Calculated properties

Crystal  System  Method  Workfunction [eV]
L12 AlZr₃  (111)-oriented surface  DFT (r2SCAN)  4.1